Mg2ZnCdO4 (P-4m2), 1 + 1 superlattice | PBEsol | me* 0.24 m_e
HfCl4 (P2/c) | GLLB-SC | me* 2.47 m_e
TeO3 (R-3c) | PBEsol | me* 0.49 m_e
wurtzite AlSb | PBE | me* 0.15 m_e [experiment: AlSb (F-43m): electron mass = 0.39 m_e (300 K)]
hexagonal MoTeSe (#186) | r2SCAN+rVV10 | me* 0.54 m_e
2H-GaP | PBE | me* 0.18 m_e [experiment: GaP (F-43m): electron mass = 0.25 m_e (n-type, cyclotron mass, B along [100], pulsed-field cyclotron resonance)]
orthorhombic ordered Al0.5Ga0.5As0.5P0.5 (#25), superlattice with 2/2 periodicity | PBE | me* 0.14 m_e
monoclinic ordered Na2Si0.5Ge0.5O3 (#8), superlattice with 1/1 periodicity | LDA | me* 0.44 m_e
monoclinic Cd3SSeTe (#8) | PBE | me* 0.06 m_e
AlGaN2 (P-4m2), 3 + 3 superlattice | r2SCAN | me* 0.27 m_e
trigonal ordered WS0.5Se1.5 (#156) | r2SCAN+rVV10 | me* 0.46 m_e
NaLiSb2Se4 (P21/m), 2 + 2 superlattice | r2SCAN (remark: doubtful: differences from other cells or methods may come from unequal k-meshes, smearings or other settings) | me* 0.09 m_e